Computed values

BaAg$_2$Al (space group P6$_3$/mmc)
functional: r2SCAN
permittivity at 633 nm (ε1): -9.6
permittivity at 633 nm (ε2): 10

Mn$_3$FeB$_4$ (space group Pm)
functional: r2SCAN
elastic constant (C44): 219 GPa
elastic constant (C55): 183 GPa
elastic constant (C66): 222 GPa
elastic constant (C15): -3.7 GPa
elastic constant (C25): 1.1 GPa
elastic constant (C35): -5.2 GPa

Sr4SnO6 (space group R-3c)
functional: r2SCAN
distance to the next valence band: 0.00 eV

Mg4Pd3Zn (space group P4/mmm)
functional: r2SCAN
bulk modulus: 88 GPa